## Mo2FeNi in P4/mmm, No. 123
r2SCAN results
calculated E_gap: 0.00 eV